Computed values

Calculations on the reaction Si-N + H2S → Si-SH + H-N of one molecule with one Si-N bond in non-crystalline SiOCN with 11 atom % H (represented by Si40O40N18C10H14) (reactant complex, 1.74 Å bond chosen as representative, attacked site SiO_2N_2, leaving N bound to 3 Si at 107° and 124° to the reacting bond) with r²SCAN+rVV10 (remark: the glass is a bond-switching model) yield a distance from the attacked Si to the leaving N of 1.74 Å, a distance from the attacked Si to the molecule's S of 4.65 Å, a distance from the molecule's S to the transferred H of 1.35 Å and a distance from the leaving N to the transferred H of 5.56 Å.
Calculations on the reaction Si-N + HCl → Si-Cl + H-N of one molecule with one Si-N bond in Hf2Si2O5N2 in the amorphous state (at one 1.75 Å bond picked for a low transition state, with the attacked Si bonded to 2 O and 2 N, and the leaving N to 3 Si at angles of 110° and 120° to the bond, in the product) with r²SCAN+rVV10 (remark: a learned potential made the glass; other bonds change too; the attacked bond doesn't fully break) yield a distance from the attacked Si to the leaving N of 2.12 Å, a distance from the attacked Si to the molecule's Cl of 2.22 Å, a distance from the molecule's Cl to the transferred H of 2.28 Å and a distance from the leaving N to the transferred H of 1.03 Å.